Simulation summary

## GaP, antisite gallium on the phosphorus sublattice (GaP), net spin 3 μB at charge +1 and 2 μB at charge 0
HSE06 results
remark: the spin is unsure
(+1/0) level relative to the valence band maximum: 0.45 eV
(+1/0) level's depth below the conduction band minimum: 1.80 eV

## rutile (TiO2), palladium substitutional on titanium (PdTi), charge +1, spin 1/2, about C1 symmetry, nucleus: Ti with 6 O at 1.89 to 2.04 Å, 4.57 Å from the atom with the most spin
DD-PBE0 on HSE06 geometries results
remark: not checked against measurements; a lower, rearranged state exists
e²qQ/h of ⁴⁷Ti: -15.9 MHz

## reaction Ru(CH3)Cp(CO)2* → RuCp(CO)2* + CH3* on Ru(0001) precovered with 7.5 NH per nm², 1.59 nm² cell
harmonic transition-state theory on rev-vdW-DF2 results
remark: this method missed its lab check on clean surfaces' barriers; the layer has a lower arrangement that the search missed; may be too fast, as any rise to the separated fragments isn't counted
log10 of the forward rate constant in s⁻¹ at 200 °C: 2.3
log10 of the forward rate constant in s⁻¹ at 300 °C: 4.1
log10 of the forward rate constant in s⁻¹ at 400 °C: 5.4
log10(sr) at 300 °C, with sr the reactive sticking coefficient without blocking by the layer: 0.0

## amorphous In-Ga-Zn oxide (In:Ga:Zn = 1:3:6), O atom (bonded to 1 Ga and 2 Zn; to 1 Ga and 3 Zn without the defect; 2.75 Å from the defect) at an O vacancy with one H 3.7 Å away (charge -1; as H on metal; the missing O was bonded to 1 Ga and 3 Zn; the metals nearest to the vacant site are Ga at 1.3 Å, Ga at 1.7 Å, Zn at 2.3 Å, Zn at 3.3 Å and Zn at 3.4 Å)
r²SCAN results
remark: such values missed their lab check; a learned potential made the glass; metals trap two of the electrons, and in HSE06 such forms are almost never as stable as charge +1
¹⁷O C_Q: 5.88 MHz
asymmetry ηQ of the quadrupole coupling tensor: 0.40

## extra Ag atom in organosilicate low-k glass (SiCOH) with one methyl group bonded to each Si, charge +1, Fermi level at mid-gap, mean over cells' lowest sites
HSE06 on r²SCAN geometries results
remark: not checked against measurements; the glass is a bond-switching model
formation energy with μ_Ag set to the energy of an isolated Ag atom: -0.38 eV

## gaseous AsH(SiH3), name: hydrido(silyl)arsenic
binary-encounter-Bethe (BEB) theory on Hartree-Fock orbitals with an ωB97M-V threshold results
remark: this method missed its lab check
peak electron-impact total ionization cross section (TICS): 9.06 Å²

## interstitial H near the interface of SiO2 on Si(001), 0.6 Å into the amorphous SiO2 from interface 1, bonded to 2 Si at charge +1, bonded to 1 Si at charge -1
HSE06 results
remark: one site in one model; shallow levels aren't counted; its depth differs with its charge
charge state of lowest formation energy with EF at the silicon valence band edge: 1 e
q at EF = E_CBM of Si: -1 e

## hexagonal La2O3, hafnium–vacancy defect pair (HfLa–VO), charge -3, spin 1, on the O site with 4 La at a mean 2.39 Å, about Cs symmetry, nucleus: O with 1 Hf at 2.04 Å and 3 La at 2.43 to 2.61 Å, 2.61 Å from the atom with the most spin
r²SCAN on HSE06 geometries results
remark: the ground state is unsure; in a test radical the isotropic part was over 25% off the all-electron value
¹⁷O Fermi contact term: -4.93 MHz
¹⁷O dipolar hyperfine coupling T (A∥ = a_iso + 2T): -1.94 MHz

## H-covered InP(001), 2×2 reconstructed, neutral B atom on In's site, one H on each dimer, 1.39 nm² cell
ωB97M-V//r²SCAN+rVV10 results
remark: r2SCAN+rVV10 missed its lab check
segregation energy from the tenth atomic layer to the second atomic layer (negative if favourable): -0.13 eV
segregation energy from the tenth atomic layer to the fourth atomic layer (negative if favourable): -0.67 eV
segregation energy from the tenth atomic layer to the sixth atomic layer (negative if favourable): -0.03 eV
segregation energy from the tenth atomic layer to the eighth atomic layer (negative if favourable): -0.21 eV

## amorphous In2O3, O atom (bonded to 4 In; 2.59 Å from the defect) at interstitial H (charge -1; as H on metal; nearest metals In at 1.9 Å, In at 2.0 Å, In at 2.9 Å, In at 3.3 Å and In at 3.4 Å)
r²SCAN results
remark: not checked against measurements; a learned potential made the glass; the structure isn't a minimum in HSE06; usually not the lowest form at this charge; without the cell's charged background, about 0.2 eV higher per unit of positive charge; with the core hole its sign may differ
ΔEB(O 1s, initial state) with respect to the pristine-film O average: -0.15 eV
initial-state O 1s core-level binding energy shift relative to the same atom in the defect-free structure: -0.33 eV

## low-density amorphous SiO2, reaction Si-O + HCl → Si-Cl + H-O of one molecule with one Si-O bond, mean over 3 typical bonds
r²SCAN on r²SCAN+rVV10 geometries results
remark: the same calculation in r2SCAN+rVV10 missed its lab check on reaction energies; the glass is a bond-switching model
ΔrE relative to the infinitely separated molecule and glass, negative if exoergic: 1.20 eV

## single cobalt adatom on cobalt (0001) with a quarter-monolayer chlorine coverage
RPBE results
remark: the same calculation in r2SCAN+rVV10 missed its lab check on metal adatoms; the adatom is only metastable, as it can enter the surface; the adatom is metastable, as it's lower once it enters or rearranges the surface; the added element's arrangement is assumed
ΔE_ads from the free atom (negative = exothermic): -3.406 eV

## clean (10-10)-oriented AlN surface, C atom (bonded to 3 F and C; one of 2 alike) of intact adsorbed hexafluoroacetylacetone (enol), coverage 1.08 per nm²
r²SCAN ΔSCF on r²SCAN+rVV10 geometries results
remark: not checked against measurements; at best metastable, as a reacted form is lower
initial-state part of the C 1s shift (relative to C bonded to 3 F and C in gaseous Hhfac, a mean over 2 such atoms): 0.19 eV

## intermediate of the gas-phase ligand exchange Hf(N(CH3)2)4 + AlI3 → Hf(N(CH3)2)3I + Al(N(CH3)2)I2, singlet, with both the old and the new bonds, off the path
ωB97X-D3(BJ) results
Hf-N bond length (bond that breaks during the reaction): 2.27 Å
Mayer bond order of the reaction's scissile Hf–N bond: 0.52
Al-I bond length (bond that breaks during the reaction): 2.53 Å
Mayer bond order of the reaction's scissile Al–I bond: 0.86
Hf–I separation for the bond created by the reaction: 3.09 Å
Hf-I MBO (bond formed on reaction): 0.46

## Al3Hf (I4/mmm), free-standing 1.88 nm thick (101) film, D022 structure, 21 atomic layers, both faces Al-terminated and cut 0.90 Å above the next Al layer, 300 K, current along [010]
PBEsol on rescaled r²SCAN geometries results
remark: not checked against measurements; partly reconstructed from the ideal cut
ballistic conductance per unit width at E − EF = -0.2 eV: 11.0 G₀/nm
ballistic conductance per unit width at E − EF = -0.1 eV: 10.5 G₀/nm
ballistic conductance per unit width at E − EF = +0.1 eV: 9.08 G₀/nm
ballistic conductance per unit width at E − EF = +0.2 eV: 8.67 G₀/nm

## TaN (P-6m2), iodine trapped by the nitrogen vacancy, I next to 6 Ta and 8 N, including the vacancy's formation, I taken from I2 gas, removed N referred to the pure element
PBEsol on rescaled r²SCAN geometries results
remark: not checked against measurements; the small cell strains the trapped impurity, raising its energy
energy of solution ΔE_sol (ZPE not included): 12.07 eV
energy of dissolution (r2SCAN ZPVE included): 12.12 eV

## Ge(111) with one F on each top Ge atom, etch step Cl2(g) → Cl (on a further Ge) + Cl (on a further Ge), with the surface's Ge-Ge and Ge-Ge parted, and Ge-F formed (the first reaction of Cl2 near the Ge-Ge back bond of (*Ge)GeF3; once the site has reacted with 2 F2), 1.25 nm² cell
RPBE//r²SCAN+rVV10 results
remark: not checked against measurements; a ligand bridges two atoms, which the equation doesn't show; an adsorbed atom starts beneath the surface
E(product) − E(separated reactants): -0.40 eV

## theta-Al2O3, hafnium–vacancy defect pair (HfAl–VAl), charge 0, spin 1, on the Al site with 4 O at a mean 1.77 Å and the Al site with 4 O at a mean 1.77 Å, about Cs symmetry, nucleus: Hf with 6 O at 1.83 to 2.28 Å, part of the defect, 3.36 Å from the atom with the most spin
PBEsol on HSE06 geometries results
remark: the ground state is unsure
net unpaired spin inside the atomic Voronoi polyhedron: -0.002 electrons

## additional H atom in a-W64B20N16, mean over cells, no tunneling
PBEsol + harmonic transition-state theory on rescaled r²SCAN geometries and vibrations results
remark: not checked against measurements; for H in metallic glasses such barriers are mostly above the measured ones; a learned potential made the glass; may be off by several orders of magnitude
log10 of the diffusion coefficient in m²/s at 25 °C: -21.6
log10 of the diffusion coefficient in m²/s at 100 °C: -18.6
log10 of the diffusion coefficient in m²/s at 400 °C: -13.1

## MgO (Fm-3m), Li on Mg's site next to Li on Mg's site, charge 0, spin 1, about D2h symmetry, nucleus: Mg with 6 O at 2.07 to 2.12 Å, 2.12 Å from the atom with the most spin, mean of 4 alike
DD-PBE0 on HSE06 geometries results
remark: HSE06, which gave the structure, may spread the hole too far
CQ(²⁵Mg): 3.34 MHz
net unpaired spin inside the atomic Voronoi polyhedron: -0.006 electrons

## a 5-atom Re cluster on monolayer 1T-HfS2, lowest flat-lying form
r²SCAN+rVV10 results
remark: the flat form isn't level
d_min(Re-Re) in the cluster: 2.28 Å
minimum distance to surface S atoms: 2.18 Å
qB(cluster): 1.08 e
Σm_Hirshfeld over the cluster atoms (spin only): 2.1 μ_B
adhesion energy relative to the free cluster frozen in its supported geometry (positive = bound): 10.33 eV

## gaseous TaCl5(NH3), name: amminepentachlorotantalum
binary-encounter-Bethe (BEB) theory on G0W0 levels//ωB97X-D3(BJ) results
remark: not checked against measurements
total cross section for ionization by electron impact at 12 eV: 0.477 Å²
total cross section for ionization by electron impact at 15 eV: 3.79 Å²
total cross section for ionization by electron impact at 20 eV: 9.93 Å²
total cross section for ionization by electron impact at 30 eV: 17.9 Å²
total cross section for ionization by electron impact at 50 eV: 24.0 Å²
total cross section for ionization by electron impact at 70 eV: 25.0 Å²

## Al3Sc (Pm-3m), hydrogen–vacancy defect pair (H_i–Vac_Sc), in a hole beside the vacant site
RPBE + defect scattering theory results
remark: not checked against measurements
dρ_0/dc (c → 0): 12.5 μΩ cm per at.%

## zinc-blende GaAs (F-43m), As on Ga's site next to Sn on Ga's site, charge 0, spin 1/2, about Cs symmetry, nucleus: Ga with 4 As at 2.45 to 2.46 Å, 8.1 Å from the atom with the most spin, mean of 2 alike
HSE06 results
net unpaired spin inside the atomic Voronoi polyhedron: 0.005 electrons
spin-up minus spin-down s occupation in the atom's PAW sphere: 0.003 electrons
atomic p spin population ρp (PAW sphere): 0.002 electrons